{"formula": "CdZnO2", "sg": "Cm", "case": "started as Cm (form 2)", "xc": "WC", "E − E(Cm, form 1) [meV per atom]": -6.09}